DFT results

Task: estimate the r2SCAN+U result for perovskite potassium cobalt trifluoride in #221 (remark: with HSE06's ε∞).
Answer: ω_max(Γ) with LO-TO splitting 527 cm^-1